amorphous 1:4:1 indium-gallium-zinc oxide, O atom (bonded to 1 In and 2 Ga; to 1 In, 2 Ga and 1 Zn without the defect; 3.91 Å from the defect) at an O vacancy (charge +2; the missing O was bonded to 2 Ga and 1 Zn; nearest metals Ga at 2.0 Å, Ga at 2.3 Å, Ga at 2.6 Å, Zn at 2.7 Å and In at 3.4 Å) by HSE06 on r2SCAN geometries (remark: such values missed their lab check; a learned potential made the glass; includes a lasting rearrangement of the glass) => C_Q(¹⁷O) 4.45 MHz
short-circuited Ru(0001)/Hf₀.₅Zr₀.₅O₂(111)/Ru(0001) capacitor with a polar Pca2_1 film, 6 cation planes thick, ordered alloy, hcp Ru strained to fit the film, abrupt single-domain model, polarization counted from cubic fluorite, with Mo in place of all the outermost cations and 1 O added for each outermost cation at its top interface, polarized away from the top interface, at the interface that the polarization points away from by r2SCAN+rVV10 (remark: not checked against measurements; the film reconstructed here) => distance between the film's outermost cation plane and the first electrode plane 3.56 angstrom, corrugation of the electrode plane nearest the film 0.25 angstrom, net charge of the nearer electrode half by Bader partitioning, normalised to interface area 5.45 e/nm², average net charge on the film's outermost oxygen atoms from Bader analysis -0.90 e, maximum height of the film's O atoms above its outermost cation plane 2.51 angstrom
bare InP(110), surface P atom (bonded to 3 In, and to C of the adsorbate; 0.2 Å below the adsorbate-free surface's top heavy atom) beside intact adsorbed hexafluoroacetylacetone (enol), coverage 0.68 per nm² by r2SCAN on r2SCAN+rVV10 geometries => net Bader charge of the phosphorus atom in the ground state -0.40 e, Bader charge of P with the core hole (hole charge included) -0.60 e
AlSb (F-43m) with C on 3.12% of the Al sites (5.4×10²⁰ cm⁻³), periodic array of neutral dopants, at the undoped r2SCAN+rVV10 lattice, no spin-orbit coupling by HSE06 on r2SCAN geometries (remark: not checked against measurements) => calculated center of gravity of the majority-spin in-gap impurity band relative to the valence-band maximum 0.66 eV, calculated bottom of the majority-spin impurity band in the band gap, measured from the valence band maximum 0.27 eV, calculated in-gap IB maximum, E_max − E_v (majority spin) 0.74 eV, in-gap impurity band filling (majority spin) 100 %, proportion of the impurity-induced majority-spin gap states residing on carbon 16 %, contribution of the atoms neighboring C to the majority-spin in-gap impurity band 47 %
amorphous oxide of In and Ga in the atomic ratio 1:5, O atom (bonded to 1 In and 2 Ga; 2.42 Å from the defect) at an O vacancy holding one H (charge -1; as H on metal; the missing O was bonded to 1 In and 2 Ga; nearest metals Ga at 1.7 Å, In at 1.9 Å, Ga at 2.1 Å, Ga at 3.1 Å and Ga at 3.6 Å) by LAK on r2SCAN geometries (remark: such values missed their lab check; a learned potential made the glass; metals trap two of the electrons, and in HSE06 such forms are almost never as stable as charge +1) => C_Q(¹⁷O) 5.78 MHz
reaction Ti(CH3)Cl3(g) + 33/8 SiH2I2(g) → TiSi2(s) + 1/4 SiI3CH3(g) + 15/8 SiI4(g) + 9/4 H2(g) + 3/4 CH4(g) + 3 HCl(g) by rev-vdW-DF2 (remark: this method missed its lab check, putting depositions too far uphill) => reaction energy without zero-point or thermal corrections 0.87 eV, reaction free energy ΔG(T = 200 °C, p_i = 1 bar for each gas) -0.29 eV, reaction free energy ΔG(T = 300 °C, p_i = 1 bar for each gas) -0.53 eV, reaction free energy ΔG(T = 400 °C, p_i = 1 bar for each gas) -0.77 eV
CuAu-ordered GaAlAs₂ in P-4m2, Ga-site Re (ReGa), alloy with an ordered atomic arrangement by HSE06 => no-phonon line energy for electron trapping by the defect in charge state +1 1.29 eV, structural relaxation energy after a defect of charge +1 captures an electron 0.08 eV, emission maximum assuming radiative electron capture by a center of charge +1 1.20 eV, emission linewidth at 300 K for electron capture by the +1 charge state 0.15 eV
Si₀.₅Ge₀.₅(100) decorated with OH on each dimer's Si atom and H on its Ge atom, zigzag along the row, band of the bend of GeH bonded to three Si (2 modes per cell) at the reacting site after the step O-H* + MoO2Cl2 → O-MoO2Cl* + HCl, lateral cell size 1.2 nm² by PBEsol (remark: not checked against measurements; one random arrangement of the alloy; the product may have lower forms) => integrated IR absorption intensity per cell, polarised along the surface normal 0.3 km/mol